Computed values

We ran r²SCAN+U on AgMnF3 (C2/m) (remark: the magnetic order is undecided) and found that its highest magnetic moment on any atom is 4.20 Bohr magnetons, its magnetic polarization J is 0.83 T and its energy gain of the FM state over the most stable alternative spin configuration is 0.0 meV per magnetic atom.
When SrMnCl4 (P21/c) is calculated with r²SCAN+U, the total magnetic moment per atom is 0.00 μB/atom.